Computed values

SiO2(101) (α-cristobalite, single SiOH: 4.9 nm⁻²), O atom (in C9H23HfN2O; bonded to C and Hf; accepting an H bond from O) of the adsorbed product of the step O-Hf(NEtMe)3* + iPrOH → O-Hf(NEtMe)2(OiPr)* + HNEtMe (earlier: Hf(NEtMe)4 binds at O-H and loses NEtMe as HNEtMe), coverage 0.61 per nm² by HSE06 ΔSCF on r²SCAN+rVV10 geometries (remark: its lab check passed, but had no case like this; the product may have lower forms) => O 1s binding energy (referenced to the vacuum level of the adsorbate-free surface, calibrated to one measured line) 536.49 eV, O 1s relative binding energy (substrate line set to zero) -1.46 eV
non-crystalline Al2O3 carrying 7.2 OH per nm² of surface, surface O atom (bonded to Al, and to Si of the adsorbate; accepting an H bond from O; 0.4 Å below the adsorbate-free surface's top heavy atom) beside reacted SiMe3Cl (split into C3H9Si (on O) and Cl (with no bond to the surface)), coverage 0.90 per nm² by HSE06 ΔSCF on r²SCAN+rVV10 geometries (remark: its lab check passed, but had no case like this; one small patch, and a learned potential made the glass; the surface is metastable, as it has a lower form; other products may be lower) => O 1s binding energy (referenced to the vacuum level of the adsorbate-free surface, calibrated to one measured line) 535.99 eV, O 1s relative binding energy (substrate line set to zero) -0.01 eV
non-crystalline HfO2 carrying 6.7 OH per nm² of surface, surface O atom (bonded to Hf, and to Mo of the adsorbate; level with the adsorbate-free surface's top heavy atom) beside the adsorbed product of the step O-H* + MoO2Cl2 → O-MoO2Cl* + HCl, coverage 0.84 per nm² by HSE06 ΔSCF on r²SCAN+rVV10 geometries (remark: its lab check passed, but had no case like this; one small patch, and a learned potential made the glass; the product may have lower forms) => O 1s binding energy (referenced to the vacuum level of the adsorbate-free surface, calibrated to one measured line) 535.57 eV, O 1s relative binding energy (substrate line set to zero) 1.22 eV